Computed values

Task: estimate the HISS result for Ga replacing Si (Ga_Si) in 3C-silicon carbide (space group F-43m, #216) (net spin 1 μB at charge 0 and 0 μB at charge -1) (remark: such values missed their lab check).
Answer: effective phonon energy ħΩ in charge state 0, along the 0/-1 configuration coordinate 42 meV, Franck–Condon energy E_FC in final charge state -1, from the ground-state geometry of initial charge state 0 0.56 eV, Huang–Rhys factor S for relaxation in charge state -1 from the geometry of charge state 0 9.4, effective phonon energy ħΩ in charge state -1, along the 0/-1 configuration coordinate 55 meV and FWHM at 0 K of the luminescence from electron capture by a centre of charge 0 0.46 eV

Q: What does DFT-HSE06 give for Si on Hf's site next to W on Hf's site in monoclinic HfO2 (space group P21/c) (net spin 1 μB at charge +3 and 0 μB at charge +2) (remark: the same atoms are lower as another defect; such values missed their lab check)?
A: The effective phonon energy ħΩ in charge state +3, along the +3/+2 configuration coordinate is 26 meV, the Franck–Condon energy E_FC in final charge state +2, from the ground-state geometry of initial charge state +3 is 1.50 eV, the Huang–Rhys factor S for relaxation in charge state +2 from the geometry of charge state +3 is 43, the effective phonon energy ħΩ in charge state +2, along the +3/+2 configuration coordinate is 30 meV and the FWHM at 0 K of the luminescence from electron capture by a centre of charge +3 is 0.60 eV.

Task: estimate the DFT-r2SCAN result for Pd on Ga's site in CuAu-I ordered InGaAs2 (space group P-4m2) (net spin 1 μB at charge 0 and 0 μB at charge -1) (remark: one charge would lose its carrier to a band; such values missed their lab check).
Answer: effective phonon energy ħΩ in charge state 0, along the 0/-1 configuration coordinate 8 meV, Franck–Condon energy E_FC in final charge state -1, from the ground-state geometry of initial charge state 0 0.10 eV, Huang–Rhys factor S for relaxation in charge state -1 from the geometry of charge state 0 11 and effective phonon energy ħΩ in charge state -1, along the 0/-1 configuration coordinate 8 meV

Q: What does DFT-HSE06 give for Ti replacing Hf (Ti_Hf) in zircon-type hafnium silicate (net spin 1 μB at charge +1 and 0 μB at charge 0) (remark: such values missed their lab check)?
A: The effective phonon energy ħΩ in charge state +1, along the +1/0 configuration coordinate is 30 meV, the Franck–Condon energy E_FC in final charge state 0, from the ground-state geometry of initial charge state +1 is 1.56 eV, the Huang–Rhys factor S for relaxation in charge state 0 from the geometry of charge state +1 is 40, the effective phonon energy ħΩ in charge state 0, along the +1/0 configuration coordinate is 34 meV and the FWHM at 0 K of the luminescence from electron capture by a centre of charge +1 is 0.62 eV.

Task: estimate the DFT-r2SCAN result for a vacancy–In defect pair (Va_O–In_Zn) in wurtzite zinc oxide (space group P6_3mc, #186) (net spin 1 μB at charge +2 and 0 μB at charge +1) (remark: one charge is never the lowest (negative U); the pair isn't bound at some charges; one charge would lose its carrier to a band; such values missed their lab check).
Answer: effective phonon energy ħΩ in charge state +2, along the +2/+1 configuration coordinate 13 meV, Franck–Condon energy E_FC in final charge state +1, from the ground-state geometry of initial charge state +2 0.77 eV, Huang–Rhys factor S for relaxation in charge state +1 from the geometry of charge state +2 35, effective phonon energy ħΩ in charge state +1, along the +2/+1 configuration coordinate 17 meV and FWHM at 0 K of the luminescence from electron capture by a centre of charge +2 0.35 eV

Q: What does DD-r²SCAN give for Y on Ti's site in anatase TiO2 (space group I41/amd) (net spin 2 μB at charge +1 and 1 μB at charge 0) (remark: the same atoms are lower as another defect; such values missed their lab check)?
A: The effective phonon energy ħΩ in charge state +1, along the +1/0 configuration coordinate is 36 meV, the Franck–Condon energy E_FC in final charge state 0, from the ground-state geometry of initial charge state +1 is 1.56 eV, the Huang–Rhys factor S for relaxation in charge state 0 from the geometry of charge state +1 is 36, the effective phonon energy ħΩ in charge state 0, along the +1/0 configuration coordinate is 39 meV and the FWHM at 0 K of the luminescence from electron capture by a centre of charge +1 is 0.60 eV.

Task: estimate the HISS result for an O–Al defect pair (O_i–Al_Ga) in InGaZnO4 (IGZO) (space group P2/m, #10) (with its cations ordered, net spin 0 μB at charge +2 and 1 μB at charge +1) (remark: one vibration describes it poorly; such values missed their lab check).
Answer: effective phonon energy ħΩ in charge state +2, along the +2/+1 configuration coordinate 47 meV and effective phonon energy ħΩ in charge state +1, along the +2/+1 configuration coordinate 33 meV

Q: What does DFT-HSE06 give for a Ca–B defect pair (Ca_Ga–B_Ga) in hexagonal gallium nitride (net spin 2 μB at charge +1 and 1 μB at charge 0) (remark: the same atoms are lower as another defect; such values missed their lab check)?
A: The effective phonon energy ħΩ in charge state +1, along the +1/0 configuration coordinate is 30 meV, the Franck–Condon energy E_FC in final charge state 0, from the ground-state geometry of initial charge state +1 is 0.63 eV, the Huang–Rhys factor S for relaxation in charge state 0 from the geometry of charge state +1 is 16, the effective phonon energy ħΩ in charge state 0, along the +1/0 configuration coordinate is 35 meV and the FWHM at 0 K of the luminescence from electron capture by a centre of charge +1 is 0.41 eV.

Task: estimate the DFT-HSE06 result for Cu on Si's site in zinc-blende SiGe (space group F-43m) (an ordered alloy, net spin 1 μB at charge 0 and 0 μB at charge -1) (remark: the spin is unsure; a lower electronic state was found; such values missed their lab check).
Answer: effective phonon energy ħΩ in charge state 0, along the 0/-1 configuration coordinate 9 meV, Franck–Condon energy E_FC in final charge state -1, from the ground-state geometry of initial charge state 0 0.22 eV, Huang–Rhys factor S for relaxation in charge state -1 from the geometry of charge state 0 17 and effective phonon energy ħΩ in charge state -1, along the 0/-1 configuration coordinate 12 meV

Q: What does DFT-HSE06 give for Sr replacing Hf (Sr_Hf) in HfZrO4 (HZO) (space group Pc, #7) (net spin 2 μB at charge +2 and 1 μB at charge +1) (remark: the same atoms are lower as another defect; such values missed their lab check)?
A: The effective phonon energy ħΩ in charge state +2, along the +2/+1 configuration coordinate is 28 meV, the Franck–Condon energy E_FC in final charge state +1, from the ground-state geometry of initial charge state +2 is 1.52 eV, the Huang–Rhys factor S for relaxation in charge state +1 from the geometry of charge state +2 is 47 and the effective phonon energy ħΩ in charge state +1, along the +2/+1 configuration coordinate is 28 meV.

Q: What does DFT-HSE06 give for P replacing S (P_S) in sphalerite (zinc sulfide) (net spin 1 μB at charge +2 and 0 μB at charge +1) (remark: one charge is never the lowest (negative U); such values missed their lab check)?
A: The effective phonon energy ħΩ in charge state +2, along the +2/+1 configuration coordinate is 13 meV, the Franck–Condon energy E_FC in final charge state +1, from the ground-state geometry of initial charge state +2 is 0.73 eV, the Huang–Rhys factor S for relaxation in charge state +1 from the geometry of charge state +2 is 37, the effective phonon energy ħΩ in charge state +1, along the +2/+1 configuration coordinate is 18 meV and the FWHM at 0 K of the luminescence from electron capture by a centre of charge +2 is 0.27 eV.

Task: estimate the DFT-HSE06 result for Sr replacing Ga (Sr_Ga) in beta-gallium oxide (space group C2/m, #12) (on the Ga site with 6 O neighbours at a mean 2.00 Å, net spin 2 μB at charge +1 and 1 μB at charge 0, in a metastable form at charge 0) (remark: the same atoms are lower as another defect; such values missed their lab check).
Answer: effective phonon energy ħΩ in charge state +1, along the +1/0 configuration coordinate 32 meV, Franck–Condon energy E_FC in final charge state 0, from the ground-state geometry of initial charge state +1 1.29 eV, Huang–Rhys factor S for relaxation in charge state 0 from the geometry of charge state +1 30 and effective phonon energy ħΩ in charge state 0, along the +1/0 configuration coordinate 38 meV

Q: What does DFT-r2SCAN give for In on Si's site next to interstitial O in diamond cubic Si (space group Fd-3m) (net spin 1 μB at charge 0 and 0 μB at charge -1) (remark: the pair isn't bound at some charges; one vibration describes it poorly; such values missed their lab check)?
A: The effective phonon energy ħΩ in charge state 0, along the 0/-1 configuration coordinate is 22 meV, the Huang–Rhys factor S for relaxation in charge state -1 from the geometry of charge state 0 is 12, the effective phonon energy ħΩ in charge state -1, along the 0/-1 configuration coordinate is 25 meV and the FWHM at 0 K of the luminescence from electron capture by a centre of charge 0 is 0.06 eV.

Task: estimate the DFT-r2SCAN result for H in an interstitial position (H_i) in ZnTe (zinc telluride) (space group F-43m, #216) (net spin 1 μB at charge 0 and 0 μB at charge -1) (remark: one charge is never the lowest (negative U); one vibration describes it poorly; such values missed their lab check).
Answer: effective phonon energy ħΩ in charge state 0, along the 0/-1 configuration coordinate 17 meV, Huang–Rhys factor S for relaxation in charge state -1 from the geometry of charge state 0 79 and effective phonon energy ħΩ in charge state -1, along the 0/-1 configuration coordinate 20 meV

Task: estimate the DFT-r2SCAN result for the Al–vacancy pair (Va_C–Al_C) in C (carbon) (space group Fd-3m, #227) (net spin 1 μB at charge 0 and 2 μB at charge -1) (remark: such values missed their lab check).
Answer: effective phonon energy ħΩ in charge state 0, along the 0/-1 configuration coordinate 111 meV, Franck–Condon energy E_FC in final charge state -1, from the ground-state geometry of initial charge state 0 0.04 eV, Huang–Rhys factor S for relaxation in charge state -1 from the geometry of charge state 0 0.33, effective phonon energy ħΩ in charge state -1, along the 0/-1 configuration coordinate 114 meV and FWHM at 0 K of the luminescence from electron capture by a centre of charge 0 0.15 eV

Q: What does DFT-HSE06 give for Be on Al's site in α-Al2O3 (space group R-3c) (net spin 3 μB at charge +2 and 2 μB at charge +1) (remark: the spin is unsure; such values missed their lab check)?
A: The effective phonon energy ħΩ in charge state +2, along the +2/+1 configuration coordinate is 56 meV, the Franck–Condon energy E_FC in final charge state +1, from the ground-state geometry of initial charge state +2 is 1.05 eV, the Huang–Rhys factor S for relaxation in charge state +1 from the geometry of charge state +2 is 15, the effective phonon energy ħΩ in charge state +1, along the +2/+1 configuration coordinate is 59 meV and the FWHM at 0 K of the luminescence from electron capture by a centre of charge +2 is 0.55 eV.

Q: What does DD-r²SCAN give for Ga on Ge's site next to In on Ge's site in diamond-cubic Ge (space group Fd-3m) (net spin 0 μB at charge 0 and 1 μB at charge -1) (remark: the pair isn't bound at some charges; such values missed their lab check)?
A: The effective phonon energy ħΩ in charge state 0, along the 0/-1 configuration coordinate is 14 meV, the Franck–Condon energy E_FC in final charge state -1, from the ground-state geometry of initial charge state 0 is 0.10 eV, the Huang–Rhys factor S for relaxation in charge state -1 from the geometry of charge state 0 is 5.5, the effective phonon energy ħΩ in charge state -1, along the 0/-1 configuration coordinate is 17 meV and the FWHM at 0 K of the luminescence from electron capture by a centre of charge 0 is 0.10 eV.